Simulation summary

Ti<sub>5</sub>MoN<sub>6</sub> (C2/m), ε_[001] = -1.2%, uniaxial / GFN1-xTB (tight binding) / average volume per atom: 9.1 A^3/atom
TaNbN<sub>2</sub> (P-6m2), -2% equibiaxial strain in (0001) / PBE / relative change in the (0001) interplanar spacing: 1.048 %
TaGe (Fm-3m) / SevenNet-0 (machine-learned potential) / C<sub>11</sub>: 371.7 GPa / C<sub>12</sub>: 52.37 GPa / C<sub>44</sub>: -5.57 GPa
Fe2Ni2O (Cmmm), -0.75% uniaxial strain along [001] / PBEsol / magnetization M: 1.49 Bohr magnetons per atom
Mg<sub>2</sub>PBr (P3m1) / SCAN (remark: doubtful) / harmonic average of the effective mass of holes over crystal directions: 0.439 mₑ
Cs<sub>2</sub>SnBr<sub>6</sub> (Fm-3m), lattice fixed to that of Cs<sub>2</sub>SnI<sub>6</sub> / rVV10 / average electron effective mass: 0.49 mₑ
LuIn<sub>2</sub>Al (P4/mmm) / PET-MAD-S 1.6 (machine-learned potential) / average volume per atom: 21.6 A^3/atom
NiAs (P6<sub>3</sub>/mmc), lattice fixed to that of MnAs / LDA / average DOS within approximately ±0.2 eV of the Fermi level: 0.600 states/eV per atom / mean Fermi speed: 5.491 10⁵ m/s / maximum local spin moment: 0.000 μB
YLiOS (P3m1) / MACE-MPA-0 (machine-learned potential) / Voigt–Reuss–Hill shear modulus: 26.23 GPa / Young's modulus E in the Hill approximation: 70.71 GPa / C<sub>11</sub>: 124.3 GPa / C<sub>12</sub>: 79.42 GPa / C<sub>13</sub>: 24.17 GPa / C<sub>33</sub>: 192.2 GPa
Hf<sub>3</sub>NbO<sub>8</sub> (Pm-3m), +3% equibiaxial strain in (001) / PBEsol / average volume per atom: 10.9 A^3/atom
MgGeO<sub>3</sub> (C2/m), +2% (001) biaxial strain, out-of-plane dimension fixed / PBEsol / average electron effective mass: 0.33 mₑ
ZrSi<sub>3</sub>C<sub>2</sub>Ge<sub>2</sub> (R3m), 10 GPa / GFN1-xTB (tight binding) / average volume per atom: 15.7 A^3/atom